First-principles data

Within DFT-r2SCAN, MgAg₄ (C2/m) is found to have a permittivity at 633 nm (ε1) of -17 and a permittivity at 633 nm (ε2) of 2.5. Pd₃Te₂Se₆ (R3̄) was studied in DFT-r2SCAN, where its permittivity at 633 nm (ε1) equals 2.3 and its permittivity at 633 nm (ε2) equals 14. Within DFT-r2SCAN, IrCuAg (P4/nmm) is found to have a permittivity at 633 nm (ε1) of -16 and a permittivity at 633 nm (ε2) of 27. SmPt₄In (F4̄3m) was studied in DFT-r2SCAN, where its permittivity at 633 nm (ε1) equals 7.6 and its permittivity at 633 nm (ε2) equals 28. Au₄GaBi (C2/m) was studied in DFT-r2SCAN, where its permittivity at 633 nm (ε1) equals -14 and its permittivity at 633 nm (ε2) equals 25. Within DFT-r2SCAN, TiPd14Cu (P4/mmm) is found to have a permittivity at 633 nm (ε1) of -14 and a permittivity at 633 nm (ε2) of 23. PdCuAuGa (Pmmm) was studied in DFT-r2SCAN, where its permittivity at 633 nm (ε1) equals -4.9 and its permittivity at 633 nm (ε2) equals 15. Within DFT-r2SCAN, Ni6InBi (P4/mmm) is found to have a permittivity at 633 nm (ε1) of -13 and a permittivity at 633 nm (ε2) of 19.